HSE run on NbRuCu2 [#123] finished: energy of formation = -0.02 eV per atom
revTPSS run on Y2Sc2AlN5 [R3m] (remark: doubtful: it includes the strain energy of another functional's geometry) finished: energy of formation = -1.66 eV per atom